Compound  Space group  System  Method  Remark  Result
α-quartz O2Si  -  interstitial H atom paired with a Mg-for-Si substitution (H_i–Mg_Si), net magnetization 1 μB (q = -2), 0 μB (q = -3)  DFT (r2SCAN)  one charge is never the lowest (negative U); the pair isn't bound at some charges; an unsure charge correction; one vibration describes it poorly; such values missed their lab check  Huang Rhys factor (charge -2, from the geometry of charge -3) 73; effective phonon energy (charge -2, along the -2/-3 configuration coordinate) 33 meV; Huang Rhys factor (charge -3, from the geometry of charge -2) 45; effective phonon energy (charge -3, along the -2/-3 configuration coordinate) 62 meV; emission width at 0 K (hole capture at charge -3) 0.54 eV
baddeleyite-type HfO2  -  technetium-for-hafnium substitution, net spin 1 μB at charge -2 and 0 μB at charge -3  DFT (r2SCAN)  one charge is never the lowest (negative U); a lower electronic state was found; one vibration describes it poorly; such values missed their lab check  Huang Rhys factor (charge -2, from the geometry of charge -3) 49; effective phonon energy (charge -2, along the -2/-3 configuration coordinate) 21 meV; Huang Rhys factor (charge -3, from the geometry of charge -2) 42; effective phonon energy (charge -3, along the -2/-3 configuration coordinate) 24 meV
beta-Si3N4  P63/m  Bi on Si's site, net spin 1 μB at charge 0 and 0 μB at charge -1, in a metastable form at charge -1  DFT (r2SCAN)  one charge is never the lowest (negative U); one vibration describes it poorly; such values missed their lab check  Huang Rhys factor (charge 0, from the geometry of charge -1) 23; effective phonon energy (charge 0, along the 0/-1 configuration coordinate) 22 meV; Huang Rhys factor (charge -1, from the geometry of charge 0) 100; effective phonon energy (charge -1, along the 0/-1 configuration coordinate) 16 meV